Computed values

| formula | space group | case | functional | remark | result |
|---|---|---|---|---|---|
| zinc-blende aluminum arsenide | - | Ru_Al | HSE06 hybrid DFT | - | upper limit of the stable charge-state range 1 e |
| CuAu-ordered GaAlAs2 | P-4m2 | C on Al's site, an ordered alloy | r2SCAN with HSE06 band edges | this method missed its lab check | upper limit of the stable charge-state range 1 e; lowest stable charge state -1 e |
| 3C-silicon carbide | - | Au_Si | DD-RSH-CAM | a charge may not be stable | upper limit of the stable charge-state range 2 e; lowest stable charge state -2 e |
| GeSi₃ | P4̄m2, tetragonal | Y_Ge, ordered phase of the alloy | r2SCAN with HSE06 band edges | a further charge may be stable; this method missed its lab check | upper limit of the stable charge-state range 0.00 e; lowest stable charge state -1 e |
| In₃AlAs₄ | P4̄3m, cubic | Clᵢ, ordered phase of the alloy | HSE06 hybrid DFT | a lower state may be missing; this method missed its lab check | upper limit of the stable charge-state range 1 e; lowest stable charge state -1 e |
| 2H-tungsten diselenide | P6₃/mmc, hexagonal | Sb_Se | HSE06 hybrid DFT | not checked against measurements | upper limit of the stable charge-state range 0.00 e; lowest stable charge state -1 e |
| diamond cubic silicon | - | Tl_Si | HSE06 hybrid DFT | a further charge may be stable; not checked against measurements | upper limit of the stable charge-state range 0.00 e; lowest stable charge state -1 e |
| rutile TiO2 | P42/mnm | interstitial Na | HSE06 hybrid DFT | a lower state may be missing; a further charge may be stable; this method missed its lab check | upper limit of the stable charge-state range 1 e; lowest stable charge state 0.00 e |
| InAl₇N₈ | Cm, monoclinic | Ca_Al, atomically ordered alloy, substitution at the 2a Wyckoff site, 4 neighbouring N atoms, average site–N distance 1.91 Å | HSE06 hybrid DFT | a further charge may be stable; not checked against measurements | upper limit of the stable charge-state range 0.00 e; lowest stable charge state -1 e |
| alpha-alumina | R3̄c, rhombohedral | Mnᵢ | DD-RSH-CAM | a lower state may be missing; a charge may not be stable; the carriers may be the host's own; a further charge may be stable; this method missed its lab check | upper limit of the stable charge-state range 5 e |
| Pb₂ZrTiO₆ (PZT 50/50) | R3m, rhombohedral | Cᵢ | HSE06 hybrid DFT | a lower state may be missing; this method missed its lab check | upper limit of the stable charge-state range 4 e; lowest stable charge state -2 e |
| wurtzite zinc oxide | P6₃mc, hexagonal | Rh_Zn | HSE06 hybrid DFT | - | upper limit of the stable charge-state range 2 e; lowest stable charge state 0.00 e |
| cubic Y2O3 | Ia-3 | Sb on Y's site, on the 8a site with 6 O neighbours at a mean 2.28 Å | DD-RSH-CAM | - | upper limit of the stable charge-state range 2 e; lowest stable charge state -2 e |
| wurtzite cadmium selenide | - | W_Cd | DD-RSH-CAM | a further charge may be stable | upper limit of the stable charge-state range 2 e; lowest stable charge state 0.00 e |
| zinc-blende GeSi | - | Agᵢ | r2SCAN with HSE06 band edges | a lower state may be missing | upper limit of the stable charge-state range 1 e; lowest stable charge state 0.00 e |
| 2H-molybdenum diselenide | - | Br_Se | DD-RSH-CAM | this method missed its lab check | upper limit of the stable charge-state range 1 e |
| HfZrO₄ (HZO) | P1̄, triclinic | Al_Zr, ordered phase of the alloy | DD-RSH-CAM | this method missed its lab check | upper limit of the stable charge-state range 1 e; lowest stable charge state -1 e |
| B20 ruthenium monosilicide | - | P_Si | DD-RSH-CAM | a further charge may be stable; this method missed its lab check | upper limit of the stable charge-state range 1 e; lowest stable charge state 0.00 e |
| rutile GeO2 | P42/mnm | Ga on Ge's site | HSE06 hybrid DFT | a further charge may be stable; not checked against measurements | upper limit of the stable charge-state range 0.00 e; lowest stable charge state -1 e |
| C (carbon) | Fd3̄m, cubic | Tiᵢ | HSE06 hybrid DFT | a lower state may be missing; this method missed its lab check | upper limit of the stable charge-state range 2 e; lowest stable charge state -2 e |
| monoclinic hafnium oxide | P2₁/c, monoclinic | B_O, at the 4e position, surrounded by 3 hafnium and 1 oxygen atoms averaging 2.19 Å away | r2SCAN with HSE06 band edges | a further charge may be stable | upper limit of the stable charge-state range 5 e; lowest stable charge state -3 e |
| h-BN | P63/mmc | Y on B's site | DD-RSH-CAM | a charge may not be stable | upper limit of the stable charge-state range 2 e |
| cubic BAs | F-43m | interstitial P | r2SCAN with HSE06 band edges | a lower state may be missing | upper limit of the stable charge-state range 1 e; lowest stable charge state -1 e |
| w-indium nitride | - | W_In | HSE06 hybrid DFT | a further charge may be stable; this method missed its lab check | upper limit of the stable charge-state range 3 e; lowest stable charge state 0.00 e |